r2SCAN+rVV10 gives a free-standing (110) film of 3 cation layers cut from tetragonal (P42/nmc) HfO2 (indexed on a 3.6 × 3.6 × 5.2 Å cell, bare) (remark: not checked against measurements; the film left that phase as it relaxed, and what it became depends on the search) an excess stress per surface in the direction of the 5.04 Å cell edge (positive values tensile) of 0.53 N/m, an excess stress per surface transverse to the 5.04 Å cell edge (positive values tensile) of 1.32 N/m and an absolute in-plane excess shear stress per surface parallel to the 5.04 Å cell edge of 0.03 N/m.
r2SCAN+rVV10 gives a free-standing (001) slab of polar orthorhombic (Pca21) Hf0.5Zr0.5O2 with 6 cation layers (polar axis c, Hf and Zr in alternate planes, with 1 × (O replaced by 2 Cl) on each face per 26 Å² cell, faces named by its polarization as cut) (remark: not checked against measurements; the film left that phase as it relaxed, and what it became depends on the search) an excess stress per surface in the direction of the 5.04 Å cell edge (positive values tensile) of -9.67 N/m, an excess stress per surface transverse to the 5.04 Å cell edge (positive values tensile) of -5.87 N/m and an absolute in-plane excess shear stress per surface parallel to the 5.04 Å cell edge of 0.82 N/m.